{"formula": "clean Ru(0001) surface", "case": "reaction PhPO3H2 → C6H6O3P* + H* (by C-H scission; PhPO3H2 = phenylphosphonic acid), surface cell area 1.01 nm²", "xc": "rev-vdW-DF2//r²SCAN+rVV10", "remark": "not checked against measurements", "reaction energy from the separated reactants to the adsorbed products [eV]": -3.08}
{"formula": "surface reaction CH3NCH* + O* ⟶ CH3NC* + OH* on the Mo(321) slab", "xc": "rev-vdW-DF2", "remark": "not checked against measurements", "reaction energy at infinite separation of the adsorbed species [eV]": 0.35}